Q: What does r²SCAN+SOC give for V_Ga (q = 0) in Hf5Ga2N3 (R-3m) (40-site supercell, all Δμ = 0 relative to the elemental phases) (remark: doubtful: it includes the strain energy of another functional's geometry)?
A: The formation energy E_f is 2.95 eV.

Q: What does DFT-PBEsol give for SrCaNH (Imma)?
A: The effective mass of electrons is 0.62 m0.